Computed values

| compound | symmetry | system | theory | remark | result |
|---|---|---|---|---|---|
| WC | P-6m2 | WC-type structure, under a constant hydrostatic tension of 2 GPa, in tension along [2-1-10], other stresses relaxed, stress and strain counted from the hydrostatic state | DFT (r2SCAN) | - | volume change (at 15% tensile strain) 8.1 %; volume change (at 17.5% tensile strain) 9.2 %; volume change (at 20% tensile strain) 10.4 %; volume change (at 22.5% tensile strain) 11.4 %; volume change (at 25% tensile strain) 11.8 %; volume change (at 27.5% tensile strain) 12.3 % |
| ruthenium metal | #194 | randomly distributed Sn_Ru substitutional defects, 3.1 defects per 100 lattice sites | DFT (PBEsol) | - | density of states at the Fermi level 0.80 states/(eV atom) |
| palladium monosilicide | #62 | added Cl atom, kick-out configuration on an Si site | DFT (r2SCAN) | - | relaxation volume (192-site supercell) 29.0 Å³; distance from the defect atom to the nearest Pd atom 2.51 Å; Bader charge of the Cl defect atom -0.56 e |
| Zn2SnO4 (P4122) with W on 3.12% of the Zn sites (7.7×10²⁰ cm⁻³) | - | periodic array of neutral dopants, site beside 6 O, at the undoped r2SCAN lattice, site symmetry 2, no spin-orbit coupling | LAK on r2SCAN geometries | the same calculation in HSE06 missed its lab check | optical effective mass along c (undoped host with as many electrons in rigid bands) 0.403 m_e; optical effective mass perpendicular to c (undoped host with as many electrons in rigid bands) 0.398 m_e |
| splitting of surface-bound Al(CH3)2Cl into surface-bound Al(CH3)2 and Cl on the Al/Co-terminated (110) face of CoAl already carrying 6.6 CO adsorbates per square nanometer | - | in-plane cell area 0.91 nm² | harmonic transition-state theory on RPBE//rev-vdW-DF2 | may be too fast, as any rise to the separated fragments isn't counted; the reactant is unbound in this method, so this means little | log10 of the forward rate constant in s⁻¹ (200 °C) 4.2; log10 of the forward rate constant in s⁻¹ (300 °C) 5.6; log10 of the forward rate constant in s⁻¹ (400 °C) 6.7 |
| hydroxylated cubic bixbyite In2O3(111) (3.4 bridging OH/nm²) | - | Sn atom (in C6H18N3Sn; bonded to 3 N, and to O of the surface) of the adsorbed product of the step O-H* + Sn(NMe2)4 → O-Sn(NMe2)3* + HNMe2, adsorption density 0.56 nm⁻² | HSE06 ΔSCF on r2SCAN+rVV10 geometries | not checked against measurements; the product may have lower forms | core-level Sn 3d5/2 binding-energy shift (relative to Sn bonded to 4 N in gaseous Sn(NMe2)4) -0.45 eV |
| initially clean Au(100) after adsorption of 11.9 I atoms per nm² | - | surface area of 1.34 nm² per cell | rev-vdW-DF2//r2SCAN+rVV10 | a lower structure may exist; a rebuilt layer, which a real surface needn't reach; r2SCAN+rVV10 missed its lab check on level shifts | work function 5.54 eV; change in work function from the unmodified surface 0.23 eV |
| hydroxylated (101) surface of α-cristobalite SiO2, 4.9 OH nm⁻², all single silanols | - | reaction O-Ge(OMe)3* + Sb(SiMe3)3 → O-Ge(OMe)2(Sb(SiMe3)2)* + SiMe3(OMe) (ligand swap with a co-reactant; following O-H* + Ge(OMe)4 → O-Ge(OMe)3* + MeOH; the grafted Ge is bonded to one O of the surface), A = 1.63 nm² per surface cell | r2SCAN+rVV10 | - | Ge-Sb distance at the transition state (a bond that the reaction forms) 2.64 Å; Si-O distance at the transition state (a bond that the reaction forms) 2.10 Å; Sb-Si distance at the transition state (a bond that the reaction breaks) 2.67 Å; Ge-O distance at the transition state (a bond that the reaction breaks) 1.99 Å; lower bound on the transition state's imaginary frequency 76 cm-1 |
| copper | #225 | Co_Cu-H_i pair, 108-site supercell, pair separation 1.82 Å, 4 common host neighbors, H coordinated by 5 Cu | RPBE on rescaled r2SCAN geometries | not checked against measurements | binding energy (positive if they attract) 0.179 eV |
| GaN(10-10) with 1 ML of NH2 on Ga and 1 ML of H on N (1 ML = one per top-layer atom of that element) | - | O atom (bonded to N and Ga of the surface; accepting an H bond from N) of reacted atomic O (turned into H2NO (with NH2 from the slab, on Ga)), adsorption density 1.01 nm⁻² | PBEsol ΔSCF on r2SCAN+rVV10 geometries | not checked against measurements; other products may be lower | core-level O 1s binding-energy shift (relative to O bonded to 2 H in gaseous H2O) -4.07 eV |
| Ga2O3 with an amorphous structure | - | O atom (bonded to 3 Ga; to 4 Ga without the defect; 2.45 Å from the defect) at an O vacancy with one H 2.4 Å away (charge -1; as H on metal; the missing O was bonded to 4 Ga; the metals nearest to the vacant site are Ga at 1.2 Å, Ga at 1.5 Å, Ga at 3.2 Å, Ga at 3.4 Å and Ga at 3.4 Å) | DFT (r2SCAN) | not checked against measurements; a learned potential made the glass; metals trap two of the electrons; without the cell's charged background, about 0.2 eV higher per unit of positive charge; with the core hole its sign may differ | initial-state O 1s binding-energy shift (relative to its element's mean in the defect-free film) -0.52 eV; initial-state O 1s binding-energy shift (relative to the same atom without the defect) -0.58 eV |
| the reaction Ir(cod)(Cp)* → Ir(Cp)* + cod* on Ir(211) | - | cod: 1,5-cyclooctadiene | RPBE//rev-vdW-DF2 | this method puts whole depositions too far uphill; an adsorbate's ring lies on the surface, and has nearly left its metal | reaction energy (each species adsorbed separately) -1.78 eV |
| interstitial hydrogen in amorphous indium hafnium zinc oxide (In:Hf:Zn = 3:1:2) | - | site mean | hybrid DFT (HSE06) | a learned potential made the glass; not checked against measurements; some of its traps are shallow in r2SCAN, and may ionise in a larger cell | energy as a hydroxyl beside two trapped electrons less that as a hydride (charge -1) -0.34 eV |
| gaseous TeH(hmds) | - | name: (bis(trimethylsilyl)amido)hydridotellurium | ωB97M-V//ωB97X-D3(BJ) | - | Te 5p share of the extra electron's orbital in the relaxed anion 61 %; N 2p share of the extra electron's orbital in the relaxed anion 27 %; root-mean-square radius of the extra electron's orbital in the relaxed anion 2.2 Å |
| amorphous phase of In-Ga-Zn-O with 4:2:3 cation stoichiometry | - | O atom (bonded to 3 In; 3.41 Å from the defect) at an O vacancy (charge 0; the missing O was bonded to 2 In and 2 Zn; nearest metals Zn at 1.8 Å, In at 1.9 Å, Zn at 2.1 Å, In at 2.4 Å and Ga at 3.4 Å) | LAK on r2SCAN geometries | such values missed their lab check; a learned potential made the glass | quadrupole coupling C_Q of ¹⁷O 4.78 MHz |
| amorphous oxide of In and Zn in the atomic ratio 5:1 | - | O atom (bonded to 3 In and 1 Zn; 3.52 Å from the defect) at interstitial H (charge +1; as a hydroxyl; nearest metals Zn at 2.5 Å, In at 2.6 Å, In at 2.6 Å, In at 3.0 Å and Zn at 3.2 Å) | HSE06 on r2SCAN geometries | such values missed their lab check; a learned potential made the glass | quadrupole coupling C_Q of ¹⁷O -3.37 MHz |